Calculated properties

[PET-OMAD-S (machine-learned potential)] Pb4Sn4Se2Te5S (C2/m): ΔHf = -0.4 eV/atom
[r2SCAN-L] Sc8Cd3Ag (C2/m, #12) (remark: doubtful: it includes the strain energy of another functional's geometry): ΔHf = -0.1 eV/atom
[DFT-LDA] Cd6SSe4Te (C2, #5) (remark: doubtful: it includes the strain energy of another functional's geometry): ΔHf = -0.5 eV/atom
[r2SCAN+D3(BJ)] Sn5Ge3P8 (Cm, #8): ΔHf = 0.1 eV/atom
[rev-vdW-DF2] HfTiSi (P4/nmm, #129) (remark: doubtful: it includes the strain energy of another functional's geometry): ΔHf = -0.7 eV/atom
[DFT (PBEsol)] Zn2SnO4 (Cmmm, #65): ΔHf = -1.6 eV/atom
[PET-OMat-S (machine-learned potential)] Ti8AgPdZn2 (I4/mmm, #139): ΔHf = -0.2 eV/atom
[PET-MAD-S 1.6 (machine-learned potential)] K3RbNa2Ir2Br12 (Cm, #8): ΔHf = -1.4 eV/atom